Within HISS, the (112̄0) facet of SrTiSn₃ [No. 194] (10.4 Å film) is found to have an electronic DOS in a window of about ±0.2 eV centered on the Fermi energy of 0.415 states/eV per atom.

The (110) facet of TiVMoCo [No. 99] (4.3 Å film) was studied in r2SCAN, where its electronic DOS in a window of about ±0.2 eV centered on the Fermi energy equals 1.085 states/eV per atom.

The (110) facet of Sc₂NiIn₂Sn₄ [No. 65] (12.4 Å film) was studied in r2SCAN, where its electronic DOS in a window of about ±0.2 eV centered on the Fermi energy equals 0.470 states/eV per atom.

Within HSE06, the (010) facet of VNbO₄ [No. 35] (10.0 Å film) is found to have an electronic DOS in a window of about ±0.2 eV centered on the Fermi energy of 0.167 states/eV per atom, a spin polarisation in the vicinity of the Fermi level of 80.48 % and a maximum atom-resolved spin moment of 1.595 μ_B.

Within r2SCAN, the (100) surface of Pt5Ag [Cmmm] (7.9 Å film) is found to have an electronic DOS in a window of about ±0.2 eV centered on the Fermi energy of 1.255 states/eV per atom.

The (112̄0) facet of MgY₂CoO₆ [No. 148] (10.8 Å film) was studied in PBEsol, where its electronic DOS in a window of about ±0.2 eV centered on the Fermi energy equals 0.482 states/eV per atom, its spin polarisation in the vicinity of the Fermi level equals -94.13 % and its maximum atom-resolved spin moment equals 1.901 μ_B.

Within HSE12s, the (101̄0) facet of NbV₂ [No. 194] (8.7 Å film) is found to have an electronic DOS in a window of about ±0.2 eV centered on the Fermi energy of 0.780 states/eV per atom.

Within HSE12, the (110) facet of Sc₅FeZn₄ [No. 123] (9.1 Å film) is found to have an electronic DOS in a window of about ±0.2 eV centered on the Fermi energy of 0.377 states/eV per atom, a spin polarisation in the vicinity of the Fermi level of -12.83 % and a maximum atom-resolved spin moment of 2.837 μ_B.